DFT results

RuNiSi, (001) slab, film thickness ~10 Å, plane indexed on the ordered lattice, Ir replacing the outermost Ni atoms by DFT-HSE06 → theoretical band-gap energy 0.0 eV
(0001)-oriented FeCuO₃ surface (space group No. 148), d_slab = 13.6 Å by r²SCAN+rVV10 (remark: not the ground state; doubtful: it includes the strain energy of another functional's geometry) → γ_surf 0.8 J/m²
(101̄0)-oriented Hf₅In surface (space group No. 189), d_slab = 14.1 Å by r²SCAN+D3(BJ) → electron work function 3.2 eV
Ti3WGeSi7 (space group P2), neutral Ge-on-Si antisite (site 7 of 7), 36-atom cell by HISS → electronic DOS in a window of about ±0.4 eV centered on the Fermi energy 0.217 states/eV per atom
Sc4STe5 (space group C2/m), (010) surface, 7.8 Å film by DFT-HSE06 (remark: doubtful: it includes the strain energy of another functional's geometry) → γ_surf 0.5 J/m²
(100)-oriented GdCuO₃ surface (space group No. 62), d_slab = 12.5 Å by HISS → ionization potential (IP) 7.3 eV
(110)-oriented RuRhPt₂Al₄ surface (space group No. 99), d_slab = 4.3 Å by DFT-HSE06 (remark: doubtful: it includes the strain energy of another functional's geometry) → γ_surf 1.9 J/m²
K₂SeSO₈ (space group No. 1) by DFT-r2SCAN → volume per atom 16 A^3/atom